Calculated properties

crystal, symmetry, method, cell length a [Å], lattice parameter c [Å], density [g cm⁻³], mean NN distance [Å]
HfTaMn2, "P4/mmm, No. 123", GGA-PBEsol, 3.062, 6.155, 13.50, 2.639